Calculated properties

monoclinic GeN$_{4}$Si$_{2}$ [P2$_{1}$/m] was studied in PET-OMat-S (machine-learned potential), where its mean atomic volume equals 11.3 Å³ per atom.
Within PBE0@PBE, the (110) surface of beta-cristobalite O$_{2}$Si [I$\bar{4}$2d] (7.1-Å-thick slab) is found to have a CBM depth below vacuum of 3.41 eV. Experiment gives O2Si (phase not stated) an electron affinity of 0.9 eV.
Phosphorus at the tellurium position (PTe) (site 3 of 8) in monoclinic zirconium molybdenum telluride ZrMo$_{3}$Te$_{8}$ [Pm] (1-in-16 replacement) was studied in rVV10, where its ΔE$_{sub}$ equals 0.41 eV.
Within DFT (PBEsol), monoclinic indium gallium scandium nitride InGaSc$_{4}$N$_{6}$ [Cm] is found to have an electron effective mass m* of 0.25 m₀.
The (110) surface of cubic Ti-Mo-Al compound Ti$_{2}$MoAl [Fm$\bar{3}$m] (11.1-Å-thick slab) was studied in PET-OMat-S (machine-learned potential), where its surface formation energy equals 2.00 J/m^2.
A neutral In-on-Sb antisite in InGaPSb [P3m1] (36-atom cell) was studied in rSCAN, where its mean density of states in a window of roughly ±0.4 eV centred on E$_{F}$ equals 0.168 states/eV per atom.
Within DFT (PBEsol), trigonal manganese telluride MnTe [P$\bar{3}$m1] is found to have a mean density of states in a window of roughly ±0.4 eV centred on E$_{F}$ of 0.455 states/eV per atom, a spin polarization near E$_{F}$ of 0.79 % and a maximum local spin moment of 3.781 μ_B. In experiments on MnTe (NiAs type, P63/mmc), the ordered moment is 5 μB (for Mn).
monoclinic ordered Ta$_{1.5}$Nb$_{0.5}$O$_{5}$ [Cm] was studied in PBE0+D3(BJ)-ATM, where its calculated energy gap equals 4.10 eV.
Within MACE-MPA-0 (machine-learned potential), cubic Ag$_{4}$OS [P$\bar{4}$3m] is found to have a B$_{0}$ of 54 GPa.
The (100) surface of monoclinic tin silicide SnSi$_{2}$ [C2/m] (6.2 Å film with H-terminated surfaces) was studied in HSE06 hybrid DFT, where its VBM depth below vacuum equals 5.25 eV.
Within DFT (PBE), a 2D sheet of Ge$_{4}$H is found to have a CBM depth below vacuum of 4.22 eV.
Within DFT (PBE), the (001) surface of monoclinic Mn-Fe-Co compound MnFe$_{2}$Co$_{2}$ [C2/m] (13.6-Å-thick slab) is found to have a magnetic moment of 2.31 μB/atom.
Within DFT (PBEsol), the (010) surface of monoclinic tantalum niobium oxide TaNbO$_{5}$ [P2$_{1}$/m] (7.7-Å-thick slab) is found to have a VBM depth below vacuum of 6.48 eV.
trigonal CN$_{2}$V$_{2}$Zr [P3m1] was studied in r2SCAN meta-GGA, where its mean density of states in a window of roughly ±0.4 eV centred on E$_{F}$ equals 0.633 states/eV per atom.
Within DFT (PBE), a neutral palladium vacancy (VPd) in orthorhombic Pd-Zn-Al compound PdZnAl$_{4}$ [I222] (24-atom supercell at -1.2% equibiaxial strain parallel to (100), pure elements as reservoirs) is found to have a formation energy E$_{f}$ of 2.11 eV.
Within DFT (PBE), neutral antisite titanium on the zirconium sublattice (TiZr) in orthorhombic ordered Zr$_{0.5}$Ti$_{0.5}$Si$_{2}$ [Amm2] (cell size N$_{atoms}$ = 30) is found to have a mean density of states in a window of roughly ±0.4 eV centred on E$_{F}$ of 0.295 states/eV per atom.
Within DFT (PBE), the (010) surface of WMoGeSi3 [Amm2] (4.6 Å film) is found to have a mean density of states in a window of roughly ±0.2 eV centred on E$_{F}$ of 0.712 states/eV per atom.
tetragonal Co$_{2}$CuFeMn$_{2}$Ni$_{2}$ [P4mm] was studied in DFT (PBE), where its mean atomic volume equals 11.7 Å³ per atom.
Within DFT (PBEsol), the (001) surface of tetragonal Zr-Ag compound Zr$_{2}$Ag [I4/mmm] (6.0-Å-thick slab) is found to have a mean density of states in a window of roughly ±0.2 eV centred on E$_{F}$ of 1.782 states/eV per atom.
The (110) surface of orthorhombic ordered AlP$_{0.5}$As$_{0.5}$ [Pmn2$_{1}$] (3.4-Å-thick slab) was studied in PW91, where its VBM depth below vacuum equals 5.79 eV.
Within DFT-LDA, silicon at the phosphorus position (SiP) (next to 3 Al and 1 Ga) in trigonal ordered Ga$_{0.5}$Al$_{0.5}$P [P3m1] (1-in-18 replacement) (remark: doubtful) is found to have a total magnetization of the cell of 0.347 μ_B and a maximum local spin moment of 0.115 μ_B.
Within WC, monoclinic GeMg$_{2}$O$_{6}$Si [Cm] (remark: doubtful: it includes the strain energy of another functional's geometry) is found to have a mixing energy relative to MgSiO$_{3}$ and MgGeO$_{3}$ in the C2/m structure of 11.46 meV per atom.
Within r2SCAN meta-GGA, monoclinic platinum indium antimonide Pt$_{4}$InSb [C2/m] (remark: doubtful: it includes the strain energy of another functional's geometry) is found to have an E$_{f}$ of -0.34 eV atom⁻¹.
Within DFT (PBE), the (100) surface of orthorhombic ordered Sn$_{0.5}$Si$_{0.5}$O$_{2}$ [Pmn2$_{1}$] (7.4-Å-thick slab) is found to have a CBM depth below vacuum of 6.04 eV.